DFT results

We ran PBEsol ΔSCF on r²SCAN+rVV10 geometries on a surface Hf atom (bonded to 4 O, and to Cl of the adsorbate; 0.8 Å below the adsorbate-free surface's top heavy atom) beside reacted Cl2 (split into Cl (on Hf) and Cl (on O)) on bare monoclinic HfO2(001) (coverage 0.95 per nm²) (remark: its lab check passed, but had no case like this; the surface is metastable, as it has a lower form; its calibration, in a metal, may not carry over; other products may be lower; less sure for a transition metal in a compound) and found that its binding energy Eb of the hafnium 4f7/2 level with respect to the vacuum level of the surface without adsorbates (calibrated to one measured line) is 21.73 eV.